DFT results

Task: estimate the r2SCAN result for vacancy-mediated Na diffusion in hexagonal ZrB2 (P6/mmm, No. 191) (on Zr's site, paired with a vacancy of Zr).
Answer: net atomic charge of Na from Bader analysis, lowest-energy state 0.79 e, local magnetic moment on Na in the most stable configuration 0 μ_B, relaxation volume in the lowest-energy state -2.8 Å3, nearest sodium-boron separation in the lowest-energy state 2.55 Å and nearest sodium-zirconium separation in the lowest-energy state 3.14 Å